Crystal	Symmetry	Case	Theory	Remark	Result
transition state 2 of the Ge(OH)3-OGe(OH)3 + OH⁻ reaction in aqueous solution (Ge–O scission, cluster model of GeO2)	-	4 further explicit waters, etchant at 1 mol/L, associative path; at this point: Ge-O breaks	B3LYP-D4/C-PCM	-	interatomic distance r(Ge-O) for the bond to the departing group 2.515 angstrom; modulus of the imaginary frequency ωi 93 1/cm
cubic diamond (carbon)	-	silicon on a lattice site neighboring boron on a lattice site, charge 0, spin 1/2, about C3v symmetry, nucleus: C with 3 C at 1.52 to 1.53 Å and 1 Si at 1.73 Å, 2.9 Å from the atom with the most spin, mean of 3 alike	PBEsol on HSE06 geometries	-	¹³C isotropic hyperfine parameter a_iso 4.09 MHz; dipolar part of the ¹³C hyperfine interaction, (A∥ − A_iso)/2 3.21 MHz; Voronoi spin population of the atom 0.022 electrons
a-In–Ga–Zn–O with cation ratio In:Ga:Zn = 3:2:1	-	In atom (bonded to 5 O and 1 H; to 6 O without the defect; 2.31 Å from the defect) at an O vacancy holding one H (charge +1; as H on metal; the missing O was bonded to 4 In; nearest metals In at 2.0 Å, In at 2.2 Å, In at 2.2 Å, In at 2.3 Å and Ga at 3.3 Å)	HSE06 on r2SCAN geometries	such values missed their lab check, which had only other elements; a learned potential made the glass	indium-115 quadrupolar coupling C_Q -209 MHz
InF3(01-12)	-	ligand transfer F* + SiBr4 → Br* + SiFBr3, which hands Br to a top In atom (originally bonded to 6 F), 1.17 nm² cell	HSE06-D3(BJ)//r2SCAN+rVV10	r2SCAN+rVV10 missed its lab check on barriers	forward activation barrier starting from the adsorbed reactant 0.33 eV; ΔETS (relative to the separated reactants) -0.23 eV; reverse activation energy from the adsorbed products 1.13 eV
perovskite BaTiO3 with 1 Na for Ba and 1 F for O in 8 formula units	-	lowest arrangement found, stress-free, space group Cm, pseudocubic axes a ≤ b ≤ c, single domain at 0 K and fixed strain	DFT (LDA)	the same calculation in r2SCAN+rVV10 missed its lab check; functionals give different space groups; seems to include a switch that may be irreversible; the cell is polar, so this may be a frozen ferroelectric's response	large-signal εr (E ∥ a, ±1 MV/cm) 229; field-induced polarization along a at 1 MV/cm (stiffer sense) 8.44 μC/cm2; energy storage density (ESD) at 1 MV/cm in the stiffer of the ±a directions 3.55 J/cm³; field-induced polarization along a at 1 MV/cm (softer sense) 31.99 μC/cm2; dielectric energy density under 1 MV/cm applied in the more polarizable sense along a 6.13 J/cm³
SiC (silicon carbide)	No. 216	Sc substituting for Si at the C core of a 30° Shockley partial, Burgers vector 1/6⟨112⟩, line along ⟨110⟩, glide plane (111), core structure: glide set, with its core atoms paired along the line, one defect per 12.3 Å of line	DFT (r2SCAN)	not checked against measurements	Fermi level above the bulk VBM at which the defect at the core changes between charge states 0 and -1 0.76 eV; 0/-1 charge-state transition energy in the bulk crystal, away from the dislocation, referenced to the bulk valence band edge 0.31 eV
clean Al(111)	-	B atom (in BH2; bonded to 2 H, and to 3 Al of the surface) of the adsorbed product of the step BH3 → BH2* + H*, surface coverage 0.91 nm⁻²	r2SCAN on r2SCAN+rVV10 geometries	the product may have lower forms	ground-state Bader charge of B -0.55 e; atoms-in-molecules (AIM) charge on B with the core vacancy present and its charge counted -1.54 e; adsorbate Bader electron gain in the core-hole state (overstates charge transfer) 0.78
Si3N4 on the polar faces of Al0.25Ga0.75N	-	N atom (bonded to 2 Si at 1.70 to 1.73 Å and 1 Ga at 1.86 Å; 2.9 Å from the defect's centre; 1.1 Å into the amorphous Si3N4 from the interface at the metal face (0001) of Al0.25Ga0.75N) at an N dangling bond (backed by two Si and one Al) with Se in place of the N (charge 0; 1.4 Å into the amorphous Si3N4 from the interface at the metal face (0001) of Al0.25Ga0.75N) in a stack	r2SCAN ΔSCF on HSE06 geometries	atoms' shifts narrowly missed their lab check; one small model of the interface; includes this model's interface dipole	N 1s XPS chemical shift relative to the average binding energy inside defect-free Al0.25Ga0.75N -0.60 eV
otherwise uncovered (110) surface of GaAs	-	reaction C(CH3)3* → H* + CH2C(CH3)2(g) (β-hydride elimination; the group's β H atom goes to the Ga atom that bore the alkyl) at two bonded surface atoms (Ga-C(CH3)3 and bare As), lateral cell area of 1.35 nm²	RPBE//r2SCAN+rVV10	not checked against measurements; a higher saddle may lie on the way; a lower path may exist; the saddle covers only a later part of the step; the saddle covers only part of the step; the surface rearranged as it relaxed	reverse activation energy from the adsorbed products 0.24 eV
wurtzite aluminum nitride	No. 186	nitrogen-site vacancy neighboring aluminum-site calcium, net magnetization 1 μB (q = +1), 0 μB (q = 0)	DFT (r2SCAN)	this method missed its lab check	transition level ε(+/0) measured from the VBM 1.27 eV; transition level ε(+/0) measured down from the CBM 3.63 eV
wurtzite zinc oxide	-	zinc-site technetium, charge +2, spin 1/2, about Cs symmetry, nucleus: O with 3 Zn at 1.95 to 1.97 Å and 1 Tc at 2.15 Å, 2.15 Å from the atom with the most spin	hybrid DFT (HSE06)	the ground state is unsure	electric quadrupole interaction constant eQV_zz/h of O-17 0.67 MHz; asymmetry of the EFG tensor 0.89; Voronoi spin population of the atom 0.011 electrons; PAW-sphere p spin population of the atom -0.001 electrons
Nb_6 on clean GaN(10-10)	-	lowest-energy geometry found, no chemical reaction with the support	DFT (PBEsol)	the same calculation in r2SCAN+rVV10 missed its lab check; the intact adatom is only metastable; a larger cell may hold a lower, longer shape; rests on an intact structure that is metastable against reacting with the surface; the flat form isn't level	Eb/n relative to isolated adatoms (positive = attractive) 0.72 eV; energy to remove one atom from the cluster as an isolated adatom 1.13 eV